DFT results

When Co2Cs3F8Tl (P-3m1) is calculated with r2SCAN+U shifted to the HSE06 gap, the refractive index at 589 nm (across c) is 1.57 and the refractive index at 589 nm (along c) is 1.58.